Computed values

compound  system  theory  remark  result
pristine Ru(0001)  reaction [C6H17N2Si]* + CoCp(CO)2 → [C6H17N2Si]Co(C5H5)(CO)* + CO (CoCp(CO)2 = dicarbonyl(cyclopentadienyl)cobalt) at a full inhibitor layer of bis(dimethylamino)dimethylsilane (bound by SiMe2(NMe2)2 → SiC6H17N2* + ½ H2; 1.9 per nm²), 1.57 nm² cell  r2SCAN+rVV10  not checked against measurements; its electronic state is in doubt  energy of the transition state with respect to the separated reactants 1.31 eV; energy barrier with respect to the adsorbed state 1.85 eV
dehydrated surface of amorphous SiO2 bearing strained, exposed Si centers and 1.4 free OH groups per square nanometer  reaction [C4H9S]* + Hf(NMe2)4 → NMe2* + [C4H9S]Hf(NMe2)3 (Hf(NMe2)4 = tetrakis(dimethylamido)hafnium) at a full inhibitor layer of butanethiol (bound by BuSH → C4H9S* + H*; 0.7 per nm²), 1.45 nm² cell  optB88-vdW//r2SCAN+rVV10  not checked against measurements; an unconfirmed saddle; one patch of a glass that a learned potential made; the slab has a lower form  energy of the transition state with respect to the separated reactants -0.62 eV; energy barrier with respect to the adsorbed state 1.56 eV
amorphous Si3N4 with surface densities of 4.3 NH2 and 4.3 NH per nm²  reaction N-H* + HfCp(NMe2)3 → N-Hf(C5H5)(NMe2)2* + HNMe2 (HfCp(NMe2)3 = (cyclopentadienyl)tris(dimethylamido)hafnium) at a full inhibitor layer of benzenethiol (bound by PhSH + NH2* → C6H5S* + NH3; 3.4 per nm²), 1.16 nm² cell  HSE06-D3(BJ)//r2SCAN+rVV10  not checked against measurements; from a constrained structure, not a true saddle; its edge-sharing tetrahedra may be unusually reactive; one patch of a glass that a learned potential made; the slab has a lower form  energy of the transition state with respect to the separated reactants 6.47 eV; energy barrier with respect to the adsorbed state 7.25 eV; ΔE_TS, inhibited minus uninhibited surface, each at its best site 7.07 eV
pristine W(110)  reaction Hf(NMe2)4 → C8H23HfN4* + H* (by C-H scission; Hf(NMe2)4 = tetrakis(dimethylamido)hafnium) at a full inhibitor layer of N,N-dimethylaniline (bound by PhNMe2 → C8H10N* + ½ H2; 2.0 per nm²), less one molecule per cell,, 1.48 nm² cell  optB88-vdW//r2SCAN+rVV10  not checked against measurements  energy of the transition state with respect to the separated reactants -0.35 eV; energy barrier with respect to the adsorbed state 0.57 eV; ΔE_TS, inhibited minus uninhibited surface, each at its best site 2.57 eV; E(adsorbed products) − E(separated reactants) -1.50 eV